Within DFT-HSE06, Au on the Ga site (Au_{Ga}) in CuAu-I ordered InGaAs₂ (atomically ordered alloy, global-minimum geometry for each charge state q) (remark: not checked against measurements) is found to have a hydrostatic strain-induced shift in formation energy for charge state q = -1 at ΔV/V = -1.5%, with E_F at the valence band maximum of 22 meV, a hydrostatic strain-induced shift in formation energy for charge state q = -1 at ΔV/V = +1.5%, with E_F at the valence band maximum of -22 meV, a change in defect formation energy at -2% biaxial strain in the (001) plane for charge state -1, with the Fermi level at the VBM of 102 meV, a change in defect formation energy at +2% biaxial strain in the (001) plane for charge state -1, with the Fermi level at the VBM of -140 meV, a strain-induced shift in formation energy, uniaxial stress along tetragonal [100], -1% strain, q = -1, E_F = E_VBM of -13 meV and a strain-induced shift in formation energy, uniaxial stress along tetragonal [100], +1% strain, q = -1, E_F = E_VBM of -61 meV.

Within r2SCAN+rVV10, a C atom (in a molecule with no bond to the surface; bonded to 3 H and N) of intact adsorbed HNEtMe on α-cristobalite SiO2(101) with 4.9 single silanols per nm² (coverage 0.61 per nm²) (remark: at best metastable, as a reacted form is lower) is found to have a C–H bond length of 1.09 angstrom, a C–N bond length of 1.47 angstrom and a height above the topmost non-hydrogen atom of the adsorbate-free surface of 2.6 angstrom.

The reaction Zn(C2H5)2(g) → ZnC2H5* + C2H5* (dissociative adsorption; ZnC2H5 goes to the N atom and C2H5 to the Ga atom) at two bonded surface atoms (bare Ga and bare N) on bare (112̄0) face of GaN (slab area 1.14 nm² per cell) was studied in r2SCAN+rVV10 (remark: this method missed its lab check on barriers; no saddle was found; the barrier from the intact adsorbed state is unknown), where its activation energy measured from the first image of the path equals 0.00 eV.

The Sr–Ta complex (Sr_{Zr}–Ta_{Zr}) in baddeleyite (ZrO₂) (most stable configuration of each charge state) was studied in DFT-HSE06 (remark: the supercell may bias an open shell's anisotropy; not checked against measurements), where its minimum eigenvalue of the elastic dipole tensor P(q = -2), electron chemical potential at the VBM (positive for a defect that expands the host) equals 6.3 eV, its elastic dipole P_mid (intermediate eigenvalue, positive for outward expansion of the crystal), charge -2, E_F = VBM equals 13.6 eV and its highest elastic dipole principal value for the defect with charge -2, Fermi level at the top of the valence band (expansion positive) equals 20.8 eV.

The recoil ejection of HfCl4 from the surface of reconstructed bare monoclinic HfO₂(001) with O then replaced by 2 Cl at 5.7 per nm² (Hf at z_top − 1.98 Å (z_top = highest atom), HfCl₄ kicked as one unit along the outward normal with its shared ligands, bonded to the surface via 1 Hf-O and 2 Cl-Hf, A = 1.06 nm², T = 0 K, 3.703 eV recoil, single trajectory) was studied in r2SCAN molecular dynamics (remark: may be off, as the trajectory didn't conserve energy well), where its normal kinetic energy of HfCl₄ at 38.04 fs equals 2.55 eV, its normal kinetic energy of HfCl₄ at 83.04 fs equals 1.36 eV, its normal kinetic energy of HfCl₄ at 152.04 fs equals 0.64 eV, its normal kinetic energy of HfCl₄ at 233.04 fs equals 0.59 eV, its normal kinetic energy of HfCl₄ at 320.03 fs equals 0.55 eV and its normal kinetic energy of HfCl₄ at 407.03 fs equals 0.53 eV.

Y on the In site (Y_{In}) in bixbyite In₂O₃ (In site with C2 symmetry, charge state +2, free-carrier scattering neglected) was studied in HSE06 (partly with r2SCAN force constants) + T-matrix and Boltzmann transport (remark: the same calculation in r2SCAN missed its lab check on dopants that give free carriers; the defect's scattering is probably a little low), where its phonon thermal conductivity at room temperature and a defect density of 1 × 10¹⁷ cm⁻³ equals 12.8 W/(m·K), its lattice thermal conductivity at room temperature for a defect concentration of 1 × 10¹⁸ cm⁻³ equals 12.7 W/(m·K), its lattice thermal conductivity at room temperature for a defect concentration of 1 × 10¹⁹ cm⁻³ equals 12.5 W/(m·K), its κ_latt(300 K) at a defect concentration of 1×10²⁰ cm⁻³ equals 11.1 W/(m·K) and its k_L (300 K, defect conc. 1e21 cm⁻³) equals 6.88 W/(m·K).

a (111) superlattice of perovskite CaTiO3 and CaZrO3 (1 and 1 cation planes in turn, stress-free, space group P21/c) was studied in DFT-PBEsol (remark: not checked against measurements), where its lowest non-acoustic phonon frequency at the gamma point (40-atom cell, LO-TO splitting omitted) equals 87 cm-1 and its max. optical phonon freq. at Γ (40-atom cell, no NAC) equals 777 cm-1.

Within r2SCAN+rVV10, Re on the Sb site (Re_{Sb}) in orthorhombic Sb₂Se₃ (Wyckoff position 4c, coordinated by 5 Se at an average distance of 2.84 Å) (remark: this charge state isn't settled) is found to have a d_min(Re–Se), q = 0 of 2.39 angstrom, an off-center distance of the Re dopant, charge state 0 of 0.31 angstrom, a d_min(Re–Se), q = -1 of 2.41 angstrom and an off-center distance of the Re dopant, charge state -1 of 0.27 angstrom.

Within PBEsol on HSE06 geometries, the Al–Mg complex (Al_{Si}–Mg_{Si}) in 4H-SiC (No. 186) (4H polytype, charge -1, spin 1, on the hexagonal site of Si and the quasi-cubic site of Si, about Cs symmetry, nucleus: C with 3 Si at 1.82 to 1.84 Å and 1 Mg at 2.08 Å, 3.4 Å from the atom with the most spin, mean of 2 alike) is found to have an A_iso(¹³C) of 4.42 MHz, a ¹³C anisotropic hyperfine parameter b (A∥ = a + 2b) of 5.14 MHz and a local spin population from Voronoi analysis of 0.118 electrons.

One impact of a neutral 25 eV Ar atom on restructured form of amorphous Al₂O₃ with F (normal incidence, aimed at a point 0.1 Å from the middle of the widest gap between the top atoms, trajectory passing 0.39 Å from Al 1.4 Å below the top and 1.55 Å from O 0.9 Å below the top, slab at 0 K, depth measured down from the host's highest atom, negative above it) was studied in r2SCAN molecular dynamics (remark: one trajectory, not a mean; a learned potential made the glass), where its projectile KE after 1.2 fs equals 25.03 eV, its projectile KE after 7.1 fs equals 25.02 eV, its projectile KE after 13 fs equals 24.57 eV, its projectile KE after 19 fs equals 21.53 eV, its projectile KE after 25.2 fs equals 7.91 eV and its projectile KE after 28.2 fs equals 2.45 eV.

Within r2SCAN ΔSCF on r2SCAN+rVV10 geometries, a Sn atom (in C6H18N3Sn; bonded to 3 N) of reacted Sn(NMe2)4 (split into C6H18N3Sn (on Ge) and C2H6N (on Ge)) on clean Ge(100)-p(2×2) with buckled dimers (θ = 0.78 nm⁻²) (remark: not checked against measurements; other products may be lower) is found to have a Sn 3d5/2 binding energy shift with respect to the Sn atom bonded to 4 N in Sn(NMe2)4 vapour of -0.56 eV, an initial-state part of the Sn 3d5/2 shift (relative to Sn bonded to 4 N in gaseous Sn(NMe2)4) of 0.95 eV and a final-state (screening) part of the Sn 3d5/2 shift (relative to Sn bonded to 4 N in gaseous Sn(NMe2)4) of -1.51 eV.

Within PBEsol ΔSCF on HSE06 geometries, an added Cl atom (bonded to 1 Si at 2.06 Å; 1.4 Å into the amorphous SiO2 from the Si0.75Ge0.25/SiO2 interface at the channel's lower face) at a Si dangling bond (backed by two Ge and one O) with added Cl (charge 0; 0.5 Å into the amorphous SiO2 from the Si0.75Ge0.25/SiO2 interface at the channel's lower face) in a stack of HfO₂/SiO₂ on strained Si₀.₇₅Ge₀.₂₅(001) with the in-plane lattice constant of Si (remark: atoms' shifts narrowly missed their lab check; one small model of the interface; the alloy is an ordered stand-in) is found to have a Cl 2p3/2 BE referenced to the Si₀.₇₅Ge₀.₂₅ VBM (calibrated to a single experimental peak) of 199.36 eV.

the cleavage of the SiF₂-Si backbond by NH₂O⁻ in water on an edge of the H-capped Si10 cage model of Si(100) (with 3 extra explicit water molecules and 1 M etchant, via an associative route) was studied in LC-ωPBE-D3(BJ)/SMD//B3LYP-D4 (remark: this method missed its lab check), where its free-energy difference at 25 °C (first intermediate, an adduct, minus separated reactants) equals -45.1 kJ mol⁻¹, its ΔG of TS2 vs. separated reactants (Si–O formation, 25 °C) equals -9.3 kJ mol⁻¹, its second-intermediate free energy referenced to the free reactants (adduct, 25 °C) equals -16.7 kJ mol⁻¹, its G(INT3, adduct) − G(separated reactants) at 25 °C equals -37.3 kJ mol⁻¹, its G(INT4) − G(separated reactants), bond broken, new group on the center, 25 °C equals -34.0 kJ mol⁻¹ and its G(TS5) − G(separated reactants) for H transfer at 25 °C equals -32.9 kJ mol⁻¹.

The C–Ge complex (C_{N}–Ge_{Al}) in AlN (charge +1, spin 1/2, about Cs symmetry, nucleus: Al with 4 N at 1.88 to 1.93 Å, 4.81 Å from the atom with the most spin) was studied in DD-PBE0 on HSE06 geometries (remark: the isotropic part lacks core polarization), where its isotropic component of the aluminum-27 hyperfine interaction equals 3.27 MHz and its b(²⁷Al) = (A_∥ − A_iso)/2 equals 1.38 MHz.

Within harmonic transition-state theory on RPBE//rev-vdW-DF2, the step in which adsorbed Mo(CH₃)Cl₄ and adsorbed H react to give adsorbed MoCl₄ and adsorbed CH₄ on Mo(111) (remark: the path may rise further; only an estimate, as no saddle converged; further bonds break past the saddle) is found to have a log10 of the reverse rate constant in s⁻¹ at 300 °C, per site at unit coverages of 9.0.

the reaction Rh(acac)(cod)* → Rh(cyclo[CH2CH2CHCHCH2CHCHCH])(acac)* + H* on Rh(211) precovered with 7.9 O per nm² (1.78 nm² cell, acac: acetylacetonate, cod: 1,5-cyclooctadiene) was studied in harmonic transition-state theory on optB88-vdW//rev-vdW-DF2 (remark: the same calculation in rev-vdW-DF2 missed its lab check on clean surfaces' barriers; the surface itself rearranges; the barrier may be too high, as the path starts above the reactants' lowest state; may be too fast, as any rise to the separated fragments isn't counted), where its lg(k_fwd/s⁻¹) at 200 °C equals 1.6, its lg(k_fwd/s⁻¹) at 300 °C equals 3.6 and its lg(k_fwd/s⁻¹) at 400 °C equals 5.0.

gaseous BMe2I (name: iododimethylborane) was studied in binary-encounter-Bethe (BEB) theory on G0W0 levels//ωB97X-D3(BJ) (remark: not checked against measurements), where its total ionisation cross section σ_ion for 10 eV electrons equals 0.124 Å², its total ionisation cross section σ_ion for 12 eV electrons equals 1.09 Å², its total ionisation cross section σ_ion for 15 eV electrons equals 2.89 Å², its total ionisation cross section σ_ion for 20 eV electrons equals 6.34 Å², its total ionisation cross section σ_ion for 30 eV electrons equals 10.7 Å² and its total ionisation cross section σ_ion for 50 eV electrons equals 13.7 Å².

Within ωB97M-V/SMD//B3LYP-D4, the first intermediate (INT1) of the Si(OH)₃-N(CH₃)SiH₃ + OH⁻ reaction in water (Si–N bond cleavage, cluster model of SiCN) (3 further explicit waters, etchant at 1 mol/L, associative path; at this point: adduct) is found to have a WBI of the Si–N bond to the leaving group of 0.72, an IAO net charge q(Si) of the central atom of 1.81 e and an intrinsic atomic orbital (IAO) charge of the departing nitrogen of -1.01 e.

A Ga atom (bonded to 4 O; 3.75 Å from the defect) at interstitial H (charge +1; as a hydroxyl; nearest metals In at 2.6 Å, Zn at 2.7 Å, In at 2.8 Å, Zn at 2.9 Å and In at 3.0 Å) in amorphous indium gallium zinc oxide with an atomic ratio of In:Ga:Zn = 1:2:1 was studied in HSE06 on r2SCAN geometries (remark: such values missed their lab check; a learned potential made the glass), where its nuclear quadrupole coupling constant C_Q of ⁷¹Ga equals 20.1 MHz.

the reaction SiH3CH3* → SiH2CH3* + H* on Si-terminated CoSi2(111) precovered with 5.4 CH3 per nm² (1.12 nm² cell) was studied in r2SCAN+rVV10//rev-vdW-DF2 (remark: the same calculation in rev-vdW-DF2 missed its lab check on clean surfaces' barriers; the surface itself rearranges; DFT didn't follow the whole path), where its reaction barrier measured from the adsorbed reactant equals 0.61 eV, its reverse activation barrier from the separately adsorbed products equals 1.64 eV and its transition-state energy relative to the gas-phase reactant equals 0.31 eV.

A Ta atom (in C12H29N3Ta; bonded to 3 N, and to 2 O of the surface) of the adsorbed product of the step O-H* + Ta(NtBu)(NEt2)3 → O-Ta(NtBu)(NEt2)2* + HNEt2 on amorphous InGaZnO₄ surface at a coverage of 6.9 OH per nm² (θ = 0.86 nm⁻²) was studied in r2SCAN ΔSCF on r2SCAN+rVV10 geometries (remark: not checked against measurements; one small patch, and a learned potential made the glass; the surface is metastable, as it has a lower form; the product may have lower forms; less sure for a transition metal in a compound), where its core-level Ta 4f7/2 binding-energy shift (relative to Ta bonded to 4 N in gaseous Ta(NtBu)(NEt2)3) equals 0.13 eV, its initial-state part of the Ta 4f7/2 shift (relative to Ta bonded to 4 N in gaseous Ta(NtBu)(NEt2)3) equals 0.89 eV and its final-state (screening) part of the Ta 4f7/2 shift (relative to Ta bonded to 4 N in gaseous Ta(NtBu)(NEt2)3) equals -0.76 eV.

Interstitial O next to a vacancy of Ca in CaSi (Cmcm) was studied in RPBE + defect scattering theory (remark: not checked against measurements; only metastable, as the same atoms are lower as a pair), where its direction-averaged residual resistivity per atomic percent in the dilute limit equals 51.5 μΩ cm per at.%.

An O atom (bonded to 4 In at 2.15 to 2.26 Å) in amorphous indium gallium zinc oxide with an atomic ratio of In:Ga:Zn = 5:1:3 (defect-free quenched configuration #6) was studied in r2SCAN with semicore states (remark: such values missed their lab check; a learned potential made the glass), where its nuclear quadrupole coupling constant C_Q of ¹⁷O equals -1.55 MHz.

Within harmonic transition-state theory on r2SCAN+rVV10//rev-vdW-DF2, the dissociation of adsorbed (CH₃)₂NNH₂ into adsorbed CH₃N(CH₂)NH₂ and H on CH₂CHCH₂-precovered Ir(111) (2.9 CH₂CHCH₂ per nm²) (cell cross-section 1.03 nm^2) (remark: the same calculation in rev-vdW-DF2 missed its lab check on clean surfaces' barriers; the layer rearranges into a higher form than its reference, and a lower one may exist; any barrier to entering the layer is left out; may be too fast, as any rise to the separated fragments isn't counted) is found to have a base-10 logarithm of the reaction probability per incident gas molecule at 300 °C, if not blocked by the layer of 0.0.

Within rev-vdW-DF2, an ordered monolayer of the amine C10H6F17N (R-NH2 → RNH2*, R = 1H,1H,2H,2H-perfluorodecyl) on clean Pt(111) single-crystal surface (molecules packed at 3.75 per nm², 1 to a cell) (remark: this kind of calculation missed its lab check) is found to have a SAM thickness (uncoated surface's top atom to molecules' top atom, H atoms excluded) of 14.2 angstrom.

N on Si's site with added H near the interface of pseudomorphic Si0.5Ge0.5 on Si(001) (3.1 Å from interface 1 on the Si side) was studied in HISS (remark: one site in one model; not checked against measurements), where its passivation reaction energy E_r (products minus reactants) using H₂ molecules as the reference, with the Fermi level halfway between the Si₀.₅Ge₀.₅ band edges equals -0.75 eV.

Within DD-RSH-CAM, Rh on the B site (Rh_{B}) in c-BAs is found to have a ZPL position for electron capture by a center of charge +1 of 1.16 eV, a Franck–Condon shift for electron capture at charge +1 of 0.39 eV, a mean phonon energy E_ph for capture of an electron by the +1 charge state of 31 meV, a S (Huang–Rhys, lower bound) for e⁻ capture at q = +1 of 12.6, a classical barrier for nonradiative electron capture in the +1 charge state of 0.37 eV and a PL band maximum ħω_max for radiative capture of a CBM electron in charge state +1 of 0.77 eV.

The reaction Sn(CF3COO)3* + F* → Sn vacancy + SnF(CF3COO)3(g) at a top Sn atom (originally bonded to 6 F) on SnF₄(001) slab (1.65 nm^2 surface supercell) was studied in HSE06-D3(BJ)//r2SCAN+rVV10 (remark: not checked against measurements; a state may be metastable), where its energy cost of releasing the etch product from the surface into the gas phase equals 2.81 eV.

An In atom (bonded to 5 O; 3.60 Å from the defect) at an O vacancy holding one H (charge +1; as H on metal; the missing O was bonded to 1 Ga and 3 Zn; nearest metals Zn at 2.0 Å, Zn at 2.2 Å, Ga at 2.3 Å, Zn at 2.7 Å and Zn at 3.3 Å) in amorphous indium gallium zinc oxide with an atomic ratio of In:Ga:Zn = 2:1:2 was studied in DFT-r2SCAN (remark: such values missed their lab check, which had only other elements; a learned potential made the glass), where its C_Q(¹¹⁵In) equals -232 MHz and its asymmetry parameter η of the electric field gradient tensor equals 0.73.

The ligand transfer F* + SiHCl(CH3)2 → H* + SiFCl(CH3)2, which hands H to a top La atom (originally bonded to 9 F) on LaF₃(0001) slab (1.33 nm^2 surface supercell) was studied in r2SCAN+rVV10 (remark: not checked against measurements; a ligand lies under the surface in that form), where its energy of reaction from isolated reactants to desorbed products, with the surface in its most stable structure found equals 0.83 eV.

Within r2SCAN+rVV10, a surface Cu atom (bonded to 7 Cu, and to O of the adsorbate; 0.1 Å above the adsorbate-free surface's top heavy atom; one of 2 alike) beside the adsorbed product of the step H2O → OH* + H* (H2O dissociates at a bond to H) on uncovered (110) face of copper (θ = 0.93 nm⁻²) (remark: the product may have lower forms) is found to have a minimum bond distance r_min(Cu–Cu) of 2.47 angstrom, a Cu-Cu bond length (max) of 2.58 angstrom and a d(Cu–O_ads) of 1.92 angstrom.

an isolated Ag adatom at the B-type step (triangular microfacet) on Zr(0001) was studied in DFT-PBEsol, where its nearest-neighbor Zr distance at the step foot equals 2.91 angstrom and its absolute Hirshfeld spin magnetic moment at the base of the step equals 0.00 μB.